Computed values

formula; symmetry; method; result
hexagonal AuHf5Sb3; P63/mcm; r2SCAN meta-GGA; "states at the Fermi level per eV per atom of its element (Hf 5d) 0.52; states at the Fermi level per eV per atom of its element (Au 5d) 0.091; states at the Fermi level per eV per atom of its element (Sb 5s) 0.012; states at the Fermi level per eV per atom of its element (Sb 5p) 0.076"
Ba5Ca7; Pmm2; r2SCAN meta-GGA; "states at the Fermi level per eV per atom of its element (Ba 5d) 1.06; states at the Fermi level per eV per atom of its element (Ca 3d) 0.48"
monoclinic Ti4Te5S; C2/m; r2SCAN meta-GGA; "states at the Fermi level per eV per atom of its element (Ti 3d) 0.69; states at the Fermi level per eV per atom of its element (Te 5s) 0.006; states at the Fermi level per eV per atom of its element (Te 5p) 0.19; states at the Fermi level per eV per atom of its element (S 3p) 0.017"
orthorhombic Au2Cu8Pt; Immm; r2SCAN meta-GGA; "states at the Fermi level per eV per atom of its element (Pt 5d) 0.32; states at the Fermi level per eV per atom of its element (Cu 3d) 0.11; states at the Fermi level per eV per atom of its element (Au 5d) 0.072"
orthorhombic Mg3Ca; Cmcm; r2SCAN meta-GGA; states at the Fermi level per eV per atom of its element (Ca 3d) 0.81
tetragonal AuCo2MnN; P4/mmm; r2SCAN meta-GGA; "states at the Fermi level per eV per atom of its element (Mn 3d) 0.26; states at the Fermi level per eV per atom of its element (Co 3d) 0.78; states at the Fermi level per eV per atom of its element (Au 5d) 0.082; states at the Fermi level per eV per atom of its element (N 2p) 0.23"
cubic Zr6PdCl15; Im-3m; r2SCAN+rVV10; "states at the Fermi level per eV per atom of its element (Pd 4d) 0.98; states at the Fermi level per eV per atom of its element (Zr 4d) 1.35; states at the Fermi level per eV per atom of its element (Cl 3p) 0.048"
orthorhombic In2Zn3Au8; Cmmm; r2SCAN meta-GGA; "states at the Fermi level per eV per atom of its element (Au 5d) 0.11; states at the Fermi level per eV per atom of its element (Zn 3d) 0.006; states at the Fermi level per eV per atom of its element (In 5s) 0.13; states at the Fermi level per eV per atom of its element (In 5p) 0.53"
FeCrIrO6; P-31c; r2SCAN+U; "states at the Fermi level per eV per atom of its element (Fe 3d) 0.013; states at the Fermi level per eV per atom of its element (Cr 3d) 0.28; states at the Fermi level per eV per atom of its element (Ir 5d) 0.13; states at the Fermi level per eV per atom of its element (O 2p) 0.082"
orthorhombic SnNbSb; Fmmm; r2SCAN meta-GGA; "states at the Fermi level per eV per atom of its element (Nb 4d) 0.58; states at the Fermi level per eV per atom of its element (Sn 5s) 0.014; states at the Fermi level per eV per atom of its element (Sn 5p) 0.17; states at the Fermi level per eV per atom of its element (Sb 5s) 0.007; states at the Fermi level per eV per atom of its element (Sb 5p) 0.12"
hexagonal CuScGe; P63mc; r2SCAN meta-GGA; "states at the Fermi level per eV per atom of its element (Sc 3d) 0.23; states at the Fermi level per eV per atom of its element (Cu 3d) 0.040; states at the Fermi level per eV per atom of its element (Ge 4s) 0.002; states at the Fermi level per eV per atom of its element (Ge 4p) 0.052"
orthorhombic Zn2Rh; Cmcm; r2SCAN meta-GGA; "states at the Fermi level per eV per atom of its element (Rh 4d) 0.27; states at the Fermi level per eV per atom of its element (Zn 3d) 0.008"
V3Ru; Cmcm; r2SCAN meta-GGA; "states at the Fermi level per eV per atom of its element (V 3d) 0.45; states at the Fermi level per eV per atom of its element (Ru 4d) 0.21"
orthorhombic Au3Ca2Sr; Cmmm; r2SCAN meta-GGA; "states at the Fermi level per eV per atom of its element (Sr 4d) 0.84; states at the Fermi level per eV per atom of its element (Ca 3d) 0.67; states at the Fermi level per eV per atom of its element (Au 5d) 0.049"
cubic Al7Mg; Fm-3m; r2SCAN meta-GGA; states at the Fermi level per eV per atom of its element (Al 3p) 0.22
orthorhombic Pt4Y2La; Immm; r2SCAN meta-GGA; "states at the Fermi level per eV per atom of its element (La 5d) 0.62; states at the Fermi level per eV per atom of its element (La 4f) 0.059; states at the Fermi level per eV per atom of its element (Y 4d) 0.50; states at the Fermi level per eV per atom of its element (Pt 5d) 0.26"
orthorhombic Sn7Ir2Ru; Fmm2; r2SCAN meta-GGA; "states at the Fermi level per eV per atom of its element (Ru 4d) 0.23; states at the Fermi level per eV per atom of its element (Ir 5d) 0.13; states at the Fermi level per eV per atom of its element (Sn 5s) 0.036; states at the Fermi level per eV per atom of its element (Sn 5p) 0.29"
Sr2Cu2Ga; C2/c; r2SCAN meta-GGA; "states at the Fermi level per eV per atom of its element (Sr 4d) 0.57; states at the Fermi level per eV per atom of its element (Cu 3d) 0.12; states at the Fermi level per eV per atom of its element (Ga 4s) 0.024; states at the Fermi level per eV per atom of its element (Ga 4p) 0.94"
Mg6Ag5Ga; Cmmm; r2SCAN meta-GGA; "states at the Fermi level per eV per atom of its element (Ag 4d) 0.026; states at the Fermi level per eV per atom of its element (Ga 4s) 0.077; states at the Fermi level per eV per atom of its element (Ga 4p) 0.40"
Ca2Pt3Ga4Sn; P-4m2; r2SCAN meta-GGA; "states at the Fermi level per eV per atom of its element (Ca 3d) 0.35; states at the Fermi level per eV per atom of its element (Pt 5d) 0.28; states at the Fermi level per eV per atom of its element (Ga 4s) 0.060; states at the Fermi level per eV per atom of its element (Ga 4p) 0.44; states at the Fermi level per eV per atom of its element (Sn 5s) 0.051; states at the Fermi level per eV per atom of its element (Sn 5p) 0.24"
hexagonal Ru2Ba3NaO9; P63/mmc; r2SCAN meta-GGA; "states at the Fermi level per eV per atom of its element (Ba 5d) 0.053; states at the Fermi level per eV per atom of its element (Ru 4d) 0.90; states at the Fermi level per eV per atom of its element (O 2p) 0.27"
tetragonal AgRu2Hf3; P4/mmm; r2SCAN meta-GGA; "states at the Fermi level per eV per atom of its element (Hf 5d) 0.52; states at the Fermi level per eV per atom of its element (Ru 4d) 0.19; states at the Fermi level per eV per atom of its element (Ag 4d) 0.079"
orthorhombic Ga5Dy3; Pnma; r2SCAN meta-GGA; "states at the Fermi level per eV per atom of its element (Dy 5d) 0.64; states at the Fermi level per eV per atom of its element (Ga 4s) 0.024; states at the Fermi level per eV per atom of its element (Ga 4p) 0.30"
rhombohedral Au2AgPdMg4; R-3m; r2SCAN meta-GGA; "states at the Fermi level per eV per atom of its element (Pd 4d) 0.12; states at the Fermi level per eV per atom of its element (Ag 4d) 0.022; states at the Fermi level per eV per atom of its element (Au 5d) 0.039"
cubic SnFeBa2O6; Fm-3m; r2SCAN+U; "states at the Fermi level per eV per atom of its element (Ba 5d) 0.003; states at the Fermi level per eV per atom of its element (Fe 3d) 0.29; states at the Fermi level per eV per atom of its element (Sn 5s) 0.002; states at the Fermi level per eV per atom of its element (Sn 5p) 0.030; states at the Fermi level per eV per atom of its element (O 2p) 0.27"
rhombohedral WTa4C5; R-3m; r2SCAN meta-GGA; "states at the Fermi level per eV per atom of its element (Ta 5d) 0.48; states at the Fermi level per eV per atom of its element (W 5d) 0.68; states at the Fermi level per eV per atom of its element (C 2p) 0.15"
tetragonal Pd6MoMg; P4/mmm; r2SCAN meta-GGA; "states at the Fermi level per eV per atom of its element (Mo 4d) 1.39; states at the Fermi level per eV per atom of its element (Pd 4d) 0.15"
tetragonal SnGaNi14; P4/mmm; r2SCAN meta-GGA; "states at the Fermi level per eV per atom of its element (Ni 3d) 1.12; states at the Fermi level per eV per atom of its element (Ga 4s) 0.065; states at the Fermi level per eV per atom of its element (Ga 4p) 0.18; states at the Fermi level per eV per atom of its element (Sn 5s) 0.047; states at the Fermi level per eV per atom of its element (Sn 5p) 0.22"
hexagonal Zn3AuIrNiZr3; P-6; r2SCAN meta-GGA; "states at the Fermi level per eV per atom of its element (Zr 4d) 0.80; states at the Fermi level per eV per atom of its element (Ni 3d) 0.38; states at the Fermi level per eV per atom of its element (Ir 5d) 0.21; states at the Fermi level per eV per atom of its element (Au 5d) 0.062; states at the Fermi level per eV per atom of its element (Zn 3d) 0.008"
K3Rh2O6; R-3; r2SCAN meta-GGA; "states at the Fermi level per eV per atom of its element (Rh 4d) 0.29; states at the Fermi level per eV per atom of its element (O 2p) 0.087"
LaScGa; P4/nmm; r2SCAN meta-GGA; "states at the Fermi level per eV per atom of its element (La 5d) 0.41; states at the Fermi level per eV per atom of its element (La 4f) 0.045; states at the Fermi level per eV per atom of its element (Sc 3d) 0.33; states at the Fermi level per eV per atom of its element (Ga 4s) 0.009; states at the Fermi level per eV per atom of its element (Ga 4p) 0.21"
monoclinic Sn2InSr2; C2/m; r2SCAN meta-GGA; "states at the Fermi level per eV per atom of its element (Sr 4d) 0.23; states at the Fermi level per eV per atom of its element (In 5s) 0.064; states at the Fermi level per eV per atom of its element (In 5p) 0.14; states at the Fermi level per eV per atom of its element (Sn 5s) 0.026; states at the Fermi level per eV per atom of its element (Sn 5p) 0.26"